We ran r²SCAN+rVV10 on FrBrCl3 [P1, No. 1] and found that its electron band mass is 0.64 mₑ.